First-principles data

| Formula | Space group | System | Functional | Remark | Result |
|---|---|---|---|---|---|
| CdSSeZn | P3m1, trigonal | Ga<sub>Cd</sub> (site 1 of 3), 1 in 9 | LDA | doubtful | mean distance from the doped site to its 4 nearest neighbours 2.390 Å |
| In3GaO6 | R3 | P substituting for O (site 1 of 2), 16.7% P | PBE | - | mean distance from the doped site to its 4 nearest neighbours 2.384 Å; change in volume per atom 22.49 % |
| BeF<sub>2</sub> (beryllium fluoride) | P6<sub>2</sub>22, hexagonal | Cu<sub>Be</sub>, 1 in 9 | r2SCAN | - | mean distance from the doped site to its 4 nearest neighbours 1.887 Å |
| CdHgTe<sub>2</sub> | R3m, rhombohedral | In<sub>Cd</sub>, 14.3% In | PBEsol | - | mean distance from the doped site to its 4 nearest neighbours 2.840 Å; change in volume per atom 1.193 % |
| AgCl<sub>2</sub>Li | R3m, rhombohedral | Mg<sub>Ag</sub>, 25% Mg | PBEsol | - | mean distance from the doped site to its 4 nearest neighbours 2.372 Å |
| AgF<sub>4</sub>KLi<sub>2</sub> | I-4, tetragonal | Mg<sub>K</sub>, 1 in 4 | PBE | - | mean distance from the doped site to its 4 nearest neighbours 1.961 Å; change in volume per atom 0.926 % |
| 2H-silicon carbide | P6<sub>3</sub>mc, hexagonal | Ga<sub>Si</sub>, 12.5% Ga | PBEsol | doubtful | mean distance from the doped site to its 4 nearest neighbours 2.014 Å; change in volume per atom 2.767 % |
| In<sub>3</sub>LiP<sub>4</sub>Sr | P-43m, cubic | Cd<sub>In</sub>, 16.7% Cd | PBEsol | - | mean distance from the doped site to its 4 nearest neighbours 2.608 Å; change in volume per atom 0.014 % |
| N<sub>3</sub>PTi | C2/c, monoclinic | Ge<sub>P</sub>, 1 in 8 | PBEsol | - | mean distance from the doped site to its 4 nearest neighbours 1.843 Å |
| SnSi7 | R3m | Co substituting for Si (site 4 of 7), under +1% of biaxial strain in the (0001) plane, 14.3% Co | PBE | - | mean distance from the doped site to its 4 nearest neighbours 2.373 Å; change in volume per atom -11.79 % |
| C<sub>5</sub>Si<sub>3</sub>Ta<sub>2</sub> | R3m, rhombohedral | Ga<sub>Si</sub> (site 3 of 3), 16.7% Ga | PBEsol | - | mean distance from the doped site to its 4 nearest neighbours 2.044 Å; change in volume per atom -0.649 % |
| GeO<sub>4</sub>Si | C222<sub>1</sub>, orthorhombic | Ag<sub>Si</sub>, 1 in 4 | PBEsol | - | mean distance from the doped site to its 4 nearest neighbours 1.950 Å; change in volume per atom 4.521 % |